Calculated properties

formula, space group, case, method, remark, result
"N replacing a host O atom at the head-to-tail 90° domain wall lying in the (011) plane of orthorhombic HfO₂ (Pca2_1, No. 29)", -, "a twin that exchanges b and c, by the operation (a,c,b), charge -1, defect at (0.25, 0.75, 0.75) of the non-polar parent's cell, 3-fold O site, one defect per 74 Å² of wall", LDA on r2SCAN+rVV10 geometries, "not checked against measurements; the periodic cell distorts the wall's potential step; uncorrected for its images' field, which can attract the wall", absolute energy difference between the two domains 0.001 eV
reaction GaH(NH₂)₂(g) + e⁻ → GaH(NH₂)⁺(g) + NH₂(g) + 2e⁻, -, -, ωB97M-V//ωB97X-D3(BJ), not checked against measurements, thermodynamic threshold (T = 0 K) 10.62 eV
bare amorphous InGaZnO4, -, "surface Zn atom (bonded to 3 O, and to O of the adsorbate; 1.6 Å below the adsorbate-free surface's top heavy atom) beside reacted hexafluoroacetylacetone (enol) (split into C5HF6O2 (on In and Zn) and H (on O)), coverage 0.86 per nm²", PBEsol ΔSCF on r2SCAN+rVV10 geometries, "its lab check passed, but had no case like this; one small patch, and a learned potential made the glass; its calibration, in a metal, may not carry over; other products may be lower", "Zn 2p3/2 core-level binding energy (CLBE, from the surface's pre-adsorption vacuum level, aligned to one measured peak) 1027.36 eV"
"tricarbonyl(2,3-dimethylbutadiene)ruthenium adsorbed on hydroxylated α-Al2O3(0001), with 15.3 bridging OH per nm²", -, "molecular adsorption, coverage 0.73 nm⁻²", r2SCAN+rVV10, -, shortest nonbonded C···H distance between adsorbate C and surface H 2.40 Å
a-Al₂O₃/a-InGaZnO₄ stack, -, "O atom (bonded to 1 Ga at 1.92 Å, 1 Zn at 2.10 Å and 2 In at 2.15 to 2.29 Å; 6.9 Å into the amorphous InGaZnO4 from the interface) in a stack", HSE06, one small model of the interface, net charge on O from ground-state IAO population analysis -0.92 e
Ru(acac)3–O₂–CH₃OH thermal ALD process for Ru on Ru(0001), -, "doses: 10 Pa for 2 s then 100 Pa for 10 s then 100 Pa for 10 s, with 5 s purges, acac: acetylacetonate", a mean-field microkinetic model on RPBE//rev-vdW-DF2 (worse than guessing on published processes), "this model missed its lab check; the model has no sink for the precursor's carbon, so any that stays limits growth; etching; that may be false, as this functional puts deposition too far uphill; etching may be this functional's error", net growth per cycle (GPC) of Ru at 400 °C -1.1 atoms/nm²
wurtzite GaN, P63mc, "vacancy of N, net spin 1 μB at charge +2 and 0 μB at charge +1", HSE06, one charge is never the lowest (negative U), mass-weighted structural difference ΔQ = (Σ mi ΔR_i²)^½ between charge states +2 and +1 3.50 amu^½ Å; largest atomic displacement between the +2 and +1 charge states 0.22 Å
dissociation of adsorbed SiIN(C(CH₃)(NCH(CH₃)₂))(CH(CH₃)₂) into adsorbed iPr-amd and adsorbed SiI on Ni/Si-terminated NiSi(111), -, "iPr-amd: N,N'-diisopropylacetamidinate", harmonic transition-state theory on rev-vdW-DF2, this method missed its lab check on barriers; the surface itself rearranges; the saddle has no imaginary mode on a rigid slab; the saddle is mainly another motion than the bond's breaking, log10 of the rate constant of the forward reaction in s⁻¹ at 200 °C 9.7; log10 of the rate constant of the forward reaction in s⁻¹ at 300 °C 10.3; log10 of the rate constant of the forward reaction in s⁻¹ at 400 °C 10.7
amorphous In-Ga-Zn oxide (In:Ga:Zn = 1:1:2), -, "O atom (bonded to 1 Ga and 3 Zn; 2.56 Å from the defect) at interstitial H (charge -1; as a hydroxyl; nearest metals Ga at 2.3 Å, Zn at 2.4 Å, Zn at 2.5 Å, Zn at 2.5 Å and In at 3.1 Å)", HSE06 on r2SCAN geometries, "such values missed their lab check; a learned potential made the glass; it may ionize in a larger cell; metals trap two of the electrons, and in HSE06 such forms are almost never as stable as charge +1", ¹⁷O quadrupolar coupling constant C_Q -1.27 MHz
o-Hf₀.₅Zr₀.₅O₂(100)/a-SiO₂ heterostructure, -, O atom (bonded to 2 Hf at 2.02 to 2.37 Å and 1 Zr at 2.05 Å; 4.2 Å from the defect's centre; 2.9 Å into the orthorhombic Hf0.5Zr0.5O2 from the interface) at interstitial H (charge -1; 4.1 Å into the orthorhombic Hf0.5Zr0.5O2 from the interface) in a stack, PBEsol ΔSCF on HSE06 geometries, atoms' shifts narrowly missed their lab check; one small model of the interface; the alloy is an ordered stand-in, "core-level O 1s binding-energy shift (relative to the mean line inside the orthorhombic Hf0.5Zr0.5O2 without the defect) -0.63 eV; initial-state part of the O 1s shift (relative to the mean line inside the orthorhombic Hf0.5Zr0.5O2 without the defect) -0.61 eV; screening part of the O 1s XPS chemical shift, measured from the mean line position within the orthorhombic Hf₀.₅Zr₀.₅O₂ with the defect absent -0.02 eV"
dissociative electron attachment to gas-phase MgHCl yielding MgH⁻ + Cl, -, -, PBE0-D3(BJ)//ωB97X-D3(BJ), not checked against measurements, thermodynamic threshold (T = 0 K) 3.96 eV
Zn–SiH₃O bond cleavage in gas-phase Zn(OSiH₃), -, -, ωB97M-V//ωB97X-D3(BJ), not checked against measurements, bond dissociation energy at 0 K 1.99 eV
CaCo₂Si₂, I4/mmm, -, LAK, not checked against measurements, "SF, summed over both spins 18.7 Å⁻²; ⟨vF⟩ 5.84 ×10⁵ m/s; Fermi-level DOS per atom 0.301 states/(eV atom)"
SrHgPb, P6₃mc, geometry optimized at the r²SCAN level, PBEsol, -, G/A (ballistic) across (0001) 0.129 ×10¹⁵ S/m²; G/A (ballistic) across (10-10) 0.144 ×10¹⁵ S/m²; G/A (ballistic) across (11-20) 0.145 ×10¹⁵ S/m²; G/A (ballistic) across (10-11) 0.143 ×10¹⁵ S/m²
antipolar Pbca phase of ZrO₂ with 6.25% Ti substitution on the cation sublattice, -, "stress-free, Zr₃₀Ti₂O₆₄ SQS supercell, one configuration", LDA, not checked against measurements, minimum pseudocubic lattice parameter 4.965 Å; intermediate-length cell edge in the pseudocubic setting 5.014 Å; maximum pseudocubic lattice parameter 5.193 Å
the reaction SiClF3* → SiF3* + Cl* on Si-terminated tetragonal WSi2(112), -, -, optB88-vdW//rev-vdW-DF2, the same calculation in rev-vdW-DF2 missed its lab check, energy barrier for the surface reaction from the adsorbed initial state 0.50 eV; ETS relative to the gas-phase reactant 0.14 eV